DFT results

Task: estimate the DD-PBE0 on HSE06 geometries result for Au_{Si}–Fe_{i} in Si (charge 0, spin 3/2, about Cs symmetry, nucleus: Fe with 9 Si at 2.40 to 2.91 Å and 1 Au at 2.56 Å, part of the defect and with the most spin) (remark: transition-metal guests' couplings missed their lab check; the orbital term is left out, and may be large).
Answer: A_iso(⁵⁷Fe) -4.02 MHz and axial component T of the ⁵⁷Fe hyperfine tensor (A∥ = a_iso + 2T) 1.60 MHz